At the DFT (r2SCAN) level, monoclinic ordered Si0.5Sn0.5 (space group #8) shows a ⟨d⟩ from the Sn site to its 4 NNs of 2.695 Å.
According to DFT (PBEsol), monoclinic ordered Sn0.5Si0.5O2 (space group #5) has a ⟨d⟩ from the Sn site to its 4 NNs of 1.950 Å.
At the DFT (PBEsol) level, monoclinic GeSn2N4 (space group #11) shows a ⟨d⟩ from the Sn site to its 4 NNs of 2.027 Å.